Simulation summary

Compound; Case; Method; Remark; Initial-state O 1s binding-energy shift (relative to its element's mean in the defect-free film) [eV]; Initial-state O 1s binding-energy shift (relative to the same atom without the defect) [eV]
a-In–Ga–Zn–O with cation ratio In:Ga:Zn = 4:1:1; "O atom (neighbours Zn at 1.96 Å (which has 4 O), In at 2.11 Å (5 O), In at 2.15 Å (4 O), In at 2.40 Å (5 O); 2.64 Å from the defect) at an O vacancy holding two H (charge 0; as two H on metals; the missing O was bonded to 3 In and 1 Zn; nearest metals In at 2.2 Å, Zn at 2.2 Å, In at 2.3 Å, In at 2.5 Å and Ga at 3.2 Å)"; DFT-r2SCAN; "not checked against measurements; a learned potential made the glass; with the core hole its sign may differ"; 0.19; -0.16